DFT results

r²SCAN+rVV10 gives a lone oxygen adatom on monolayer MoTe₂ a distance to the nearest Te atom (at its lowest site) of 1.83 Å, a height above the clean surface's outermost atom (at its lowest site) of 1.60 Å, a Bader charge (at its lowest site) of -1.03 e and a magnitude of its Hirshfeld spin moment (at its lowest site) of 0.00 μB.